Simulation summary

When SrLaMnTiO6 [Pc] is calculated with r2SCAN+U, the electron effective mass along the b axis is 0.96 m_e, the electron effective mass at 4° from the a axis is 0.99 m_e and the effective electron mass at 4° to the ab-plane normal is 1.3 m_e.
When Li2MnBr6 [R-3] is calculated with r2SCAN+U+rVV10, the electron mass m* in the basal (ab) plane is 1.9 m_e and the me*[001] is 1.9 m_e.
When (C12H14N2)Br2 [P-1] is calculated with r2SCAN+rVV10, the effective mass mn* for electrons 19° away from [10−1] is 2.0 m_e, the effective mass mn* for electrons 19° away from [101] is 2.6 m_e and the electron effective mass m* along a direction tilted 14° from the reciprocal axis b* is 9.1 m_e.
We ran r2SCAN+U+rVV10 on the potassium silver vanadium chloride KAg2VCl6 [R3] and found that its electron mass m* in the basal (ab) plane is 4.5 m_e and its me*[001] is 22 m_e.